Formula; Space group; System; Theory; Remark; Result
Ru₂CoNiAl₄ intermetallic; Cmmm, #65; -2% biaxial strain in the (001) plane; r²SCAN; -; "longest Al bond length in the first coordination shell 2.998 Å; out-of-plane strain normal to (001) 1.787 %"
Al₆As₃PSb₂; Pmm2, #25; -; LDA; -; longest Al bond length in the first coordination shell 2.606 Å
Al₂AsBN₄; Cm, #8; at 6 GPa; GGA-PBEsol; -; "longest Al bond length in the first coordination shell 1.913 Å; volume strain ε_V -2.992 %"
Nb₂CuAl intermetallic; Pmmm, #47; +0.5% biaxial strain in the (001) plane; r²SCAN; -; "longest Al bond length in the first coordination shell 2.845 Å; out-of-plane strain normal to (001) -0.447 %"
Nb3Mo3Al2; Pmm2; -0.8% uniaxial strain along [100]; r²SCAN; -; "longest Al bond length in the first coordination shell 2.856 Å; average Poisson strain 0.203 %"
lanthanum yttrium aluminum oxide (La₂YAl₃O₉); Cmmm, #65; +1.6% biaxial strain in the (001) plane; GGA-PBEsol; -; "longest Al bond length in the first coordination shell 1.917 Å; out-of-plane strain normal to (001) -1.067 %"
AlAs₂Ga₃P₂; Pmm2, #25; +2% uniaxial strain along [001]; GGA-PBE; -; "longest Al bond length in the first coordination shell 2.468 Å; average Poisson strain -0.579 %"
indium gallium aluminum nitride (In₃GaAl₂N₆); Cm, #8; -1% biaxial strain in the (100) plane; GGA-PBE; -; "longest Al bond length in the first coordination shell 1.960 Å; out-of-plane strain normal to (100) 0.845 %"
yttrium scandium aluminum nitride (YScAlN₃); P2/c, #13; at 5 GPa; GGA-PBEsol; -; "longest Al bond length in the first coordination shell 2.248 Å; volume strain ε_V -2.379 %"
AlB₃N₄; Imm2, #44; -; PBE+D3(BJ); -; longest Al bond length in the first coordination shell 1.697 Å
Al₄NbSb₄Sc₂V; C222, #21; +0.8% biaxial strain in the (010) plane; GGA-PBEsol; -; "longest Al bond length in the first coordination shell 3.604 Å; out-of-plane strain normal to (010) -0.301 %"
gallium aluminum antimonide (GaAlSb₂); Cm, #8; +2% biaxial strain in the (001) plane; GGA-PBE; doubtful; longest Al bond length in the first coordination shell 2.885 Å